Computed values

[G0W0@ωB97X-D3(BJ)//ωB97X-D3(BJ)] gaseous Mo(C2H4)(CO)5, name: pentacarbonyl(ethylene)molybdenum (remark: not checked against measurements): EB of occupied level 13 (numbered from the HOMO, degenerate levels grouped) = 19.1 eV, EB of occupied level 14 (numbered from the HOMO, degenerate levels grouped) = 20.0 eV, EB of occupied level 15 (numbered from the HOMO, degenerate levels grouped) = 24.8 eV, EB of occupied level 16 (numbered from the HOMO, degenerate levels grouped) = 34.5 eV
[DFT (r2SCAN)] cubic boron nitride, Hf–vacancy complex (Hf_{B}–Vac_{B}), at the energy minimum of the migration path (remark: not checked against measurements): relaxation volume ΔV_rel of the -2 charge state, Fermi energy at the valence band edge = 16.6 Å³, ΔV_rel (q = -2, EF = EC) = 15.5 Å³
[DFT (r2SCAN)] amorphous form of In2O3, 8 non-hydroxyl O atoms (those within 4 Å of the defect) at interstitial H (charge -1; as a hydroxyl; nearest metals In at 2.7 Å, In at 2.8 Å, In at 2.9 Å, In at 3.2 Å and In at 3.7 Å) (remark: not checked against measurements; a learned potential made the glass; metals trap two of the electrons, and in HSE06 such forms are almost never as stable as charge +1; without the cell's charged background, about 0.2 eV higher per unit of positive charge): initial-state contribution to the mean oxygen 1s binding-energy shift from the same atoms in the absence of the defect = 0.03 eV
[DFT (r2SCAN)] amorphous mixed oxide of indium, gallium and zinc in the atomic proportions 3:2:1, Zn atom (neighbours O at 1.94, 1.97, 2.02 and 2.08 Å; nearest metal In at 3.00 Å; 2.35 Å from the defect) at an O vacancy (charge +2; the missing O was bonded to 1 Ga and 3 Zn; nearest metals Zn at 2.4 Å, Zn at 2.5 Å, Zn at 2.6 Å, Ga at 2.7 Å and In at 3.1 Å) (remark: such values missed their lab check; a learned potential made the glass): C_Q (e²qQ/h) of ⁶⁷Zn = 46.4 MHz, quadrupole asymmetry parameter η = 0.17
[LAK + defect scattering theory] palladium monosilicide (Pnma, no. 62), rearranged defect that replaces one Si with C (remark: not checked against measurements; less reliable, as a host atom has left its site): direction-averaged residual resistivity per atomic percent in the dilute limit = 47.0 μΩ cm per at.%
[r2SCAN ΔSCF on r2SCAN+rVV10 geometries] α-cristobalite SiO2(101) with 2.4 OSiMe3 and 2.4 OH per nm², C atom (in C5H5F3O2; bonded to 3 F and C) of reacted trifluoroacetylacetone (enol) (turned into C6H8F3O2 (with CH3 from the slab, on Si)), coverage 0.61 per nm² (remark: its lab check passed, but had no case like this; one of several forms of this termination; other products may be lower): C 1s core-level binding energy (CLBE, from the surface's pre-adsorption vacuum level, aligned to one measured peak) = 296.68 eV
[HSE06 on r2SCAN geometries] gallium(III) arsenide (F-43m, no. 216), undissociated screw dislocation, Burgers vector 1/2⟨110⟩, line along ⟨110⟩, core structure: shuffle set, in the middle of a six-membered ring, dipole array with cores 20 Å apart (remark: the same calculation in r2SCAN missed its lab check; the lowest core is split in two, so its energy depends on the cell): relative core energy ΔE_core (vs the r2SCAN ground-state core) = 0.083 eV/Å
[rev-vdW-DF2] bare anatase TiO2(101), ordered monolayer of the carboxylic acid C13H23F3O2 (R-COOH → RCOO* + H*, R = 12,12,12-trifluorododecyl, H* on a surface anion), 2.58 molecules per nm², 1 per cell (remark: not checked against measurements): ΔE_rxn per molecule (vs uncoated surface + gas, negative if favourable) = -2.22 eV, area-normalised energy of reaction between the uncoated substrate and the vapour (negative when exothermic) = -5.7 eV/nm²
[PBEsol on r2SCAN+rVV10 geometries] MFM capacitor at V = 0 (film: Pca21 Hf0.5Zr0.5O2 (001), both electrodes: TaN (111) with Ta termination), 8 cation planes thick, ordered alloy, rock-salt TaN strained to fit the film, abrupt single-domain model, polarization counted from cubic fluorite, with 1 O added for each outermost cation at its top interface, polarized away from the top interface (remark: not checked against measurements; an electrode reconstructed in the reference capacitor): Φn(top interface) − Φn(stoichiometric top interface) = -0.12 eV
[LAK on r2SCAN geometries] amorphous indium gallium oxide with an atomic In:Ga ratio of 1:5, O atom (bonded to 3 Ga at 1.82 to 2.08 Å), defect-free quenched configuration #6 (remark: such values missed their lab check; a learned potential made the glass): nuclear quadrupole coupling constant C_Q of ¹⁷O = 6.02 MHz
[r2SCAN molecular dynamics] pristine α-Al2O3(1-102), recoil ejection of O from the surface, 1.22 nm² slab at 0 K, O launched at 13.66 eV along the outward normal from 0.92 Å below the top atom, 4 bonds to substrate Al, single run: displacement of O along the outward surface normal after 42.47 fs = 3.56 Å, displacement of O along the outward surface normal after 54.51 fs = 4.08 Å, displacement of O along the outward surface normal after 67 fs = 4.52 Å, displacement of O along the outward surface normal after 84.7 fs = 5.01 Å, displacement of O along the outward surface normal after 105.7 fs = 5.50 Å
[harmonic transition-state theory on RPBE//rev-vdW-DF2] dissociation of adsorbed N2H4 to adsorbed NH2NH and H on Ir(111) with 1.9 preadsorbed acetylacetonate ligands per nm², 1.61 nm² cell, acac: acetylacetonate (remark: any barrier to entering the layer is left out): log10 of the reactive sticking probability at 300 °C, assuming no blocking by the layer = -6.2
[HSE06 on r2SCAN geometries] amorphous In-Ga-Zn oxide (In:Ga:Zn = 1:4:1), O atom (bonded to 2 Ga and 1 Zn; 3.23 Å from the defect) at an O vacancy (charge +2; the missing O was bonded to 2 Ga and 2 Zn; nearest metals Ga at 2.0 Å, Zn at 2.4 Å, Ga at 2.8 Å, Zn at 2.9 Å and Zn at 3.3 Å) (remark: such values missed their lab check; a learned potential made the glass): nuclear quadrupole coupling constant C_Q of ¹⁷O = 4.26 MHz
[harmonic transition-state theory on optB88-vdW//rev-vdW-DF2] Si2H6* → SiH3SiH2* + H* over Si-terminated tetragonal MoSi2(112) in the presence of 4.0 PF3 per nm², surface cell area 1.24 nm² (remark: the same calculation in rev-vdW-DF2 missed its lab check on clean surfaces' barriers; the layer has a lower arrangement that the search missed; the surface itself rearranges; counts from the reactant's rearranged layer; the top may be too high, as its layer is in a higher form than the reactant's; the search may have missed a lower arrangement of the layer): log10 of the reactive sticking probability at 300 °C, assuming no blocking by the layer = -3.1
[r2SCAN on r2SCAN+rVV10 geometries] H-covered Ru(0001) (θ = 1 ML, fcc sites), C atom (in C8H22N2Si; bonded to 3 C and N; C-C 1.52 to 1.53 Å, C-N 1.54 Å) of reacted SiH2(NHtBu)2 (turned into C8H23N2Si (with H from the slab, on Ru)), coverage 0.63 × 10¹⁴ cm⁻² (remark: other products may be lower; the hole is probably overscreened in this small cell; a charge-transfer final state, so the main line may lie higher): final-state Bader charge of C, including the core-hole charge = -0.74 e, Bader electrons gained by the adsorbate upon core-hole creation (overestimates the charge transfer) = 0.47
[PBE0-D3(BJ)/SMD//B3LYP-D4 with 12 explicit outer waters] [Fe(C2H8N2)2(H2O)2]³⁺(aq) + C2H8N2(aq) ⇌ [Fe(C2H8N2)3]³⁺(aq) + 2 H2O, ligand, in any protonation state: ethylenediamine (remark: the same calculation in ωB97M-V/SMD missed its lab check; the method's mean absolute error on like measurements is 3.3 log units; a structure keeps a stray imaginary mode): log10 of the complex formation constant at 25 °C = 12.6
[r2SCAN+rVV10] clean (2×2)-reconstructed InAs(111)B surface, reaction Ga(CH3)3(g) → Ga(CH3)2* + CH3* (dissociative adsorption) at two atoms of one trimer (bare As and bare As), 1.92 nm² surface cell: ZPE(TS) − ZPE(adsorbed state) = 0.00 eV, ZPE(TS) − ZPE(separated reactants) = 0.03 eV, zero-point vibrational energy (ZPVE) correction to the adsorption energy of the reactant before it reacts = 0.04 eV
[harmonic transition-state theory on rev-vdW-DF2] decomposition of surface-bound CHC(O)O to surface-bound CC(O)O and hydrogen adatom on Rh(100) (remark: this method missed its lab check on barriers): log10(k1/s⁻¹), forward step, T = 200 °C = 6.9, log10(k1/s⁻¹), forward step, T = 300 °C = 8.1, log10(k1/s⁻¹), forward step, T = 400 °C = 8.9, log10(k_rev/s⁻¹) at 300 °C, per site at unit coverages = 6.8
[DFT (r2SCAN)] titanium disilicide (P6222, no. 180), C40-type, [2-1-10] tensile loading, transverse and shear stresses relaxed: volume change at 1% tensile strain = 0.8 %, volume change at 2.5% tensile strain = 2.0 %, volume change at 5% tensile strain = 4.0 %, volume change at 7.5% tensile strain = 6.1 %, volume change at 10% tensile strain = 8.1 %, volume change at 12.5% tensile strain = 10.1 %
[HSE06 (partly with r2SCAN force constants) + T-matrix and Boltzmann transport] zinc-blende ZnTe, Sn atom occupying a Zn lattice site, 1×10²⁰ cm⁻³ neutral defects, tin relaxed off-site into a vacancy–interstitial-like configuration (remark: the same calculation in r2SCAN missed its lab check): κ_lat at 300 K with the defects modeled as pure mass disorder = 16.2 W m-1 K-1, LTC at 300 K with the defect modelled solely by changes in interatomic force constants = 8.34 W m-1 K-1
[DFT (r2SCAN)] YAl3N4 (Cm, no. 8), Re atom occupying an Y lattice site, ordered phase of the alloy (remark: this charge state isn't settled): nearest-neighbour Re–N distance, charge state 0 = 1.98 Å, Re dopant offset from the lattice site at q = 0 = 0.20 Å, nearest-neighbour Re–N distance, charge state -2 = 1.83 Å, Re dopant offset from the lattice site at q = -2 = 0.64 Å
[hybrid DFT (HSE06)] monoclinic zirconium oxide (P21/c, no. 14), C–Ca complex (C_{O}–Ca_{Zr}), charge -1, spin 1/2, on the O site with 3 Zr at a mean 2.09 Å, about C1 symmetry, nucleus: Zr with 7 O at 2.05 to 2.27 Å, 3.13 Å from the atom with the most spin (remark: the isotropic part is numerically unsure by about 3 MHz; the isotropic part lacks core polarization): isotropic component of the ⁹¹Zr hyperfine tensor = -16.0 MHz
[harmonic transition-state theory on rev-vdW-DF2] reaction Co(CH2CHCH2)(CO)3* → Co(CH2CHCH2)(CO)2* + CO* on the Co/Si termination of CoSi(100) precovered by N(CH3)2 at 2.6 per nm², surface cell area 1.56 nm² (remark: this method missed its lab check on clean surfaces' barriers; an adsorbed state may be short-lived; may be too fast, as any rise to the separated fragments isn't counted): log10(k1/s⁻¹), forward step, T = 200 °C = 11.8, log10(k1/s⁻¹), forward step, T = 300 °C = 12.1, log10(k1/s⁻¹), forward step, T = 400 °C = 12.3
[r2SCAN+rVV10 on rescaled rev-vdW-DF2 geometries] Zr in place of one Ni atom in the top plane of the Ni-terminated δ-Ni2Si(100) surface, axes b < a < c (remark: the same calculation in rev-vdW-DF2 missed its lab check on pure metals): segregation energy relative to the equivalent site 4.4 Å below the surface (negative if this site is favored) = -1.11 eV